Calculated properties

orthorhombic Zr3MoPd2Si3 [Amm2] was studied in r2SCAN meta-GGA, where its cell volume per atom equals 16.6 Å³ per atom.

trigonal YTlGeBr6 [P312] was studied in SevenNet-l3i5 (machine-learned potential), where its heat of formation equals -1.34 eV per atom.

tetragonal manganese aluminum germanide (MnAlGe) [I4mm] (on the lattice of MnAlSi) was studied in HISS (remark: without LO-TO splitting), where its highest phonon wavenumber at q = 0 (without LO–TO splitting) equals 476 cm⁻¹.

monoclinic Ba3Mg2As4 [C2/m] (at 1.5 GPa) was studied in SOGGA, where its frequency of the lowest Γ-point optical mode (negative values denote imaginary frequencies) equals 59.85 cm⁻¹.

Within WC, Cs2AlF5 [P4/mmm] is found to have a direction-averaged hole mass m_h (harmonic mean) of 3.979 mₑ.

CaCuF6 [R-3] (-0.8% biaxial strain in the (0001) plane) was studied in DFT (PBEsol), where its magnetic moment per atom equals 0.12 μB per atom.

Ag2SiS3 [Cc] was studied in r2SCAN meta-GGA (remark: doubtful), where its direction-averaged hole mass m_h (harmonic mean) equals 1.719 mₑ.

Within DFT (PBEsol), monoclinic K2SnHfTe4 [P2/m] is found to have an elastic Debye temperature θ_D of 187.5 K.